Calculated properties

crystal & space group & functional & result \\
\hline
SrGeOsO6 & C2 & r2SCAN & net spin moment 0.00 μ_B/atom \\
Tl2WI2Cl4 & C2/m & r2SCAN+U+rVV10 & net spin moment 0.00 μ_B/atom \\
Nb4CP2 & No. 189 & r2SCAN & 400–700 nm absorption cross section per volume of a sphere in water in the small-particle limit 12 μm²/μm³; 700–1350 nm absorption cross section per volume of a sphere in water in the small-particle limit 4.7 μm²/μm³ \\
PuRbGe2Br8 & No. 2 & r2SCAN+rVV10 & atomic volume 35.2 A^3/atom \\